- SrZrO3 (C2/c), (010) surface, 10.0 Å film: DFT (r2SCAN) EA 1.34 eV
- orthorhombic AsSSc3Se (Imm2): DFT (r2SCAN) average volume per atom 19.5 Å³/atom
- manganese disilicide, (001)-cut slab, approximately 15 Å thick, with Ge on the outermost Si sites: DFT (r2SCAN) (remark: doubtful) vacuum work function 4.96 eV
- triclinic As3Ga3In4Sb4 (P1): DFT-PBEsol theoretical HOMO-LUMO gap 0.000 eV
- tetragonal IrLa2Pt3Si4 (P-4m2), Pd_Pt center (4-fold site), 1 of 12 replaced: r²SCAN+rVV10 substitutional energy 0.41 eV
- BaHfP2O8 (C2/m): mBEEF (remark: doubtful: it includes the strain energy of another functional's geometry) formation energy -3.23 eV atom⁻¹
- tetragonal Al2CuNi (P4/mmm), (110) surface plane, 8.2 Å thick layer: DFT (r2SCAN) average nearest-neighbor distance 2.461 angstrom, z_max − z_min of the slab's atomic positions 6.305 angstrom, min. internuclear distance 2.383 angstrom
- CrB-type ScSi (Cmcm), Ir substituting for Si, 1 in 14: HISS electronic DOS in a window of about ±0.4 eV centered on the Fermi energy 0.418 states/eV per atom
- monoclinic H2I4LaSc (C2/m): TPSS (remark: doubtful: it includes the strain energy of another functional's geometry) mixing energy relative to LaHI2 and ScHI2 in the P63/mmc structure 29.05 meV atom⁻¹
- rhombohedral CGaZr2 (R-3m), (11-20) surface plane, 9.9 Å thick layer: DFT (r2SCAN) electronic DOS in a window of about ±0.2 eV centered on the Fermi energy 0.588 states/eV per atom
- MAX-phase CGaTi2, Sb_Ga center, 1 of 8 replaced: SevenNet-l3i5 (machine-learned potential) substitutional energy -0.33 eV
- tetragonal Al2CuHf (P4/mmm), neutral V_Cu center, 32-atom supercell, elemental reference states: SG4 (remark: doubtful: it includes the strain energy of another functional's geometry) defect formation energy 1.90 eV
- hexagonal Ge3Ta2Ti3 (P6_3/mcm), neutral Ti_Ge center, 32-atom supercell, elemental reference states: TM (remark: doubtful: it includes the strain energy of another functional's geometry) defect formation energy 2.53 eV
- orthorhombic zinc silicon nitride, In_Zn center, 1 of 8 replaced: hybrid DFT (HSE06) theoretical largest energy gap near the Fermi level 3.935 eV, theoretical HOMO-LUMO gap 0.000 eV
- trigonal In3Pt2 (P-3m1): DFT-PBEsol electronic DOS in a window of about ±0.4 eV centered on the Fermi energy 0.253 states/eV per atom
- orthorhombic digallium trisulfide (Cmc2_1), two-dimensional structure, layer count 1: HSE06+D3 ionization potential 7.27 eV